First-principles data

ZnErAsO (P4/nmm) by r2SCAN → shear modulus 40 GPa, E-modulus 104 GPa
Al2CS (I-42d) by r2SCAN → enthalpy of formation -0.72 eV atom⁻¹
SbO2(OH) (P21/c) by r2SCAN → enthalpy of formation -1.29 eV atom⁻¹
Ti3IrO (Cmcm), (110) surface by r2SCAN → surface energy per unit area 2.22 J/m²
orthorhombic chromium molybdate (Pbcn) by r2SCAN+DMFT on the frontier bands at 600 K → single-axis instantaneous local moment (frontier-band DMFT) 2.99 μB
α-PbO2-type germanium dioxide (Pbcn) by HSE06 → calculated Eg 3.98 eV [experimental value: GeO2 (rutile, P42/mnm): band gap 4.6 eV]
Hf3GeC2 (P63/mmc) by derived from the RPA on formation and cohesion (on r2SCAN's orbitals) → heat released on formation per unit weight in the random phase approximation 0.870 kJ/g
sarcopside-type nickel phosphate (P21/c) by a test of r2SCAN+U's magnetic order (no splitting calculated) (remark: not an altermagnet) → mean altermagnetic spin-splitting energy calculated with the HSE06 hybrid functional 0.000 eV
Al16Co7Ti6 (Fm-3m) by r2SCAN → density 4.71 g/cm³, E_compound − E_competing phases 23 meV/atom, cohesive energy per atom 4.58 eV atom⁻¹, Fermi-level density of states 0.62 per eV per atom
C4N4Te (P212121), (011) facet by r2SCAN+rVV10 → surface energy per unit area 0.21 J/m²
Mg2BaP2 (P-3m1) by r2SCAN0 → magnetic moment per atom 0.00 μB/atom
Co2SrF6 (P-31m) by r2SCAN+U → K0 75 GPa